{"compound": "In2AsPSe6Te2", "space_group": "P1, triclinic", "method": "r2SCAN50", "computed Eg [eV]": 3.31}
{"compound": "TaMoAu2", "space_group": "Pmmm, orthorhombic", "method": "DFT (r2SCAN)", "computed Eg [eV]": 0.00}
{"compound": "BaV2O6", "space_group": "Pbam, orthorhombic", "method": "HISS", "computed Eg [eV]": 4.20}
{"compound": "GaAl4As5", "space_group": "Cm, monoclinic", "method": "hybrid DFT (HSE06)", "computed Eg [eV]": 2.10}
{"compound": "SnC", "space_group": "P3m1, trigonal", "system": "(0001) in-plane biaxial strain of +1.6%", "method": "DFT (LDA)", "computed Eg [eV]": 0.65}
{"compound": "Nb3Rh", "space_group": "Pm-3n, cubic", "lab value": "band gap 0 eV (A15, a metal, no gap)", "method": "HSE12+SOC", "computed Eg [eV]": 0.00}
{"compound": "RbSnAlF6", "space_group": "P1, triclinic", "method": "hybrid DFT (HSE06)", "computed Eg [eV]": 5.82}
{"compound": "Zr5VAu2", "space_group": "P-4m2, tetragonal", "method": "WC", "remark": "not the ground state", "computed Eg [eV]": 0.00}